First-principles data

MgPdW₂O₈ (space group P4₂/mmc) by evGW0 → calculated band gap 5.20 eV
Ni₂TeS₂ (space group P3̄) by r²SCAN+rVV10 → density 5.68 g/cm³, energy above competing phases 46 meV/atom, cohesive energy 4.08 eV/atom, states at Fermi level 0.43 per eV per atom
ZrNiSi (space group F4̄3m) by r2SCAN → bulk modulus 157 GPa
Mn₂CoZn (space group Fm3̄m) by r2SCAN → magnetic moment 2.15 μB/atom
Zr₂Co₂In (space group P4/mbm) by r2SCAN → formation energy -0.35 eV/atom
Cd₄SnAs₄ (space group P4̄3m) by r²SCAN+rVV10 → density 6.00 g/cm³, energy above competing phases 151 meV/atom, cohesive energy 2.35 eV/atom, states at Fermi level 0.28 per eV per atom
Bi₆Po₂Te₄Se₃ (space group P3̄m1) by r²SCAN+D4 → density 7.96 g/cm³, energy above competing phases 0 meV/atom
Ti5C2S (space group Cmcm), compare: mixture by BEEF-vdW → formation energy in BEEF-vdW -0.870 eV per atom, spread of the formation energy over BEEF-vdW's ensemble 0.142 eV per atom, spread of the energy above the mixture of its competing phases 5 meV per atom, share of the ensemble in which it lies below the mixture of its competing phases 44 %
Ca₂OSe (space group Pnma) by r2SCAN → formation energy -2.68 eV/atom
ScNi₄Si₃ (space group Cmc2₁) by r2SCAN → density 5.95 g/cm³, energy above competing phases 68 meV/atom, cohesive energy 5.23 eV/atom, states at Fermi level 0.62 per eV per atom
Sr₅VSb₄ (space group R3) by r2SCAN (remark: the magnetic order is undecided) → largest atomic moment 2.49 μB, magnetisation 0.00 T
Y₂MoO₅(O₂) (space group Cc) by r²SCAN+rVV10 → formation energy -2.83 eV/atom
TlTeF₅ (space group Pnma) by G₀W₀@r²SCAN → calculated excess of the least direct gap over the band gap by G0W0, before the exciton 0.49 eV
Ir₃V₂O₁₀ (space group P4₂/mnm), double counting: fixed, bands: r2scan, kelvin: 600 by r²SCAN+DMFT at 600 K with a fixed double counting, paramagnetic → paramagnet's gap by DMFT 0.0 eV, paramagnet's largest lasting local moment along one axis by DMFT 0.80 μB, largest instantaneous local moment along one axis by DMFT 1.63 μB
Mo₃MnC₂ (space group Pc) by r2SCAN → shear modulus 126 GPa, Young's modulus 325 GPa
Mg₂Cr₅C₃ (space group P2₁/m) by r2SCAN → formation energy 0.05 eV/atom